Simulation summary

tetragonal PbTiO3 (P4mm) by r2SCAN → m$_e$* 1.04 m_e
TiVP (Pnma, No. 62) by r2SCAN → rms Fermi velocity 3.08 10⁵ m/s